formula & space group & method & remark & transverse speed of sound in a polycrystal [km/s] & elastic Debye temperature [K] \\
\hline
ZnCd$_{3}$SeS$_{2}$Te & Cm & PET-OMat-S (machine-learned potential) & - & 1.795 & 198.0 \\
Sc2O2S & Immm & DFT (PBEsol) & - & 3.994 & 534.7 \\
LaPrSc₂Pt₄Zn₂ & C222, No. 21 & PET-OMat-S (machine-learned potential) & - & 1.440 & 175.8 \\
Pt$_{9}$Cd$_{2}$In & P$\bar{3}$m1 & PET-OMAD-S (machine-learned potential) & - & 1.761 & 235.5 \\
ScAlF$_{6}$ & R$\bar{3}$ & PET-MAD-S 1.6 (machine-learned potential) & - & 3.569 & 487.8 \\
Y$_{3}$ScC$_{2}$ & R$\bar{3}$m & hybrid DFT (HSE06) & - & 3.008 & 357.5 \\
Cs$_{2}$ThCl$_{4}$IBr & Cm & DFT (PBEsol) & - & 0.941 & 94.71 \\
Cd$_{3}$HgSSe$_{2}$Te & Cm & PET-OMat-S (machine-learned potential) & - & 1.567 & 167.7 \\
Y$_{3}$Fe$_{2}$Mg & P4/mmm & DFT (PBEsol) & - & 2.111 & 253.3 \\
GaAuO3 & Cmmm & DFT (PBEsol) & - & 2.851 & 420.7 \\
Sn$_{2}$PbO$_{6}$ & Cm & SevenNet-l3i5 (machine-learned potential) & - & 2.317 & 321.1 \\
FeRu3Ga12 & Amm2 & PET-OMat-S+D3(BJ) (machine-learned potential) & - & 2.966 & 381.1 \\
Ti$_{2}$NbAl$_{9}$ & Fmmm & BEEF-vdW & - & 5.086 & 662.9 \\
Ag$_{4}$SiGeTe$_{6}$ & Cm & DFT (PBEsol) & - & 1.525 & 164.9 \\
RhIn$_{2}$ & P4/mmm & DFT (PBEsol) & - & 2.329 & 282.2 \\
CrRe$_{3}$Fe$_{2}$Al$_{2}$ & Fmmm & SevenNet-0 (machine-learned potential) & doubtful: it relaxed to a cell whose proportions differ from the given one's by over 8% & 1.793 & 255.0 \\
ZnCdHg$_{2}$SeTe$_{3}$ & Pmm2 & DFT-LDA & - & 1.533 & 165.2 \\
V3Ag & Cmmm & DFT (PBEsol) & - & 2.529 & 353.0 \\
CdHg2ZnTe4 & Amm2 & Stillinger-Weber (force field) & - & 1.577 & 165.2 \\
Cs$_{4}$Ca$_{2}$MgZnAs$_{4}$ & I$\bar{4}$2m & HISS & - & 1.782 & 183.4 \\
MgCd$_{2}$ZnSe$_{4}$ & Cm & MACE-MPA-0 (machine-learned potential) & - & 1.865 & 205.7 \\
Li$_{4}$Al$_{4}$SiGe$_{3}$ & P$\bar{4}$3m & PET-OMAD-S (machine-learned potential) & - & 3.883 & 491.5 \\
Ga$_{2}$AlB$_{2}$P$_{5}$ & R3m & DFT (PBEsol) & - & 4.379 & 566.5 \\
V$_{2}$AgPd$_{5}$ & I4/mmm & DFT (PBEsol) & not the ground state & 2.864 & 391.2 \\